Computed values

crystal, symmetry, theory, result
Pd2Pt8Rh, "C2/m, #12", r²SCAN, mean Rh Bader volume 13.3 Å3; mean Pd Bader volume 13.8 Å3; mean Pt Bader volume 15.7 Å3
CuMgNi, "Imma, #74", r²SCAN, mean Mg Bader volume 5.9 Å3; mean Ni Bader volume 17.7 Å3; mean Cu Bader volume 16.6 Å3
C22H15ClN2, "P-1, #2", r²SCAN+rVV10, mean C Bader volume 10.5 Å3; mean H Bader volume 6.4 Å3; mean N Bader volume 16.6 Å3; mean Cl Bader volume 30.0 Å3
AsSbSn, "Imm2, #44", r²SCAN+rVV10, mean Sn Bader volume 24.2 Å3; mean Sb Bader volume 28.6 Å3; mean As Bader volume 26.2 Å3